Simulation summary

cesium tetrabromogallate (Pnma, #62) by r²SCAN -> cell volume per atom 39.0 Å³ per atom
strontium gallium silicide (SrGaSi) (I4₁md, #109), Y at the Sr position, 1-in-10 replacement by GGA-PBEsol -> near-Fermi-level density of states (DOS, window half-width ≈ 0.4 eV) 0.381 states/eV per atom
(010)-oriented In₃Al₂P₄As surface (Imm2, #44), 8.1 Å thick by HISS -> electron affinity χ 3.95 eV
Zn3PBrI2 (Pm), Se substituting for P, 1 in 4 by MS0 (remark: doubtful: it includes the strain energy of another functional's geometry) -> substitution energy 0.79 eV
Nb-V-Mo compound NbV₂Mo (P4/mmm, #123), (110) slab, 6.5 Å thick by GGA-PBEsol -> near-Fermi-level density of states (DOS, window half-width ≈ 0.2 eV) 1.356 states/eV per atom
tantalum ruthenium oxide (TaRuO₄) (I4₁md, #109) by r²SCAN -> near-Fermi-level density of states (DOS, window half-width ≈ 0.4 eV) 0.222 states/eV per atom, degree of spin polarisation around EF -43.06 %, largest local magnetic moment (spin contribution) 0.665 Bohr magnetons
Ir4PtAl5 (P4/mmm) by GGA-PBEsol -> near-Fermi-level density of states (DOS, window half-width ≈ 0.4 eV) 0.217 states/eV per atom
BaO₆Cl₂ (Fdd2, #43), S at the O position (site 2 of 3), 1-in-24 replacement by HSE (remark: doubtful) -> substitution energy 2.42 eV
Rh-Ni-Zn compound Rh₄NiZn (C2/m, #12), (100) slab, 13.0 Å thick by r²SCAN+rVV10 -> workfunction 5.10 eV
(110)-oriented Cu₃AsSe₄ surface (Pmn2₁, #31), 10.1 Å thick by r²SCAN -> ⟨dNN⟩ 2.351 Å, slab thickness between the outermost nuclei 9.526 Å, shortest interatomic distance 2.273 Å
Sc-Ni-Zn-Ga compound Sc₄Ni₂ZnGa (R3̄m, #166), Li at the Ni position, 1-in-8 replacement by HSE -> substitution energy 0.57 eV
Ta4GaB (P4/mcc), (110) surface, 8.5 Å film by PET-MAD-S 1.6 (machine-learned potential) -> surface energy per unit area 2.93 J/m^2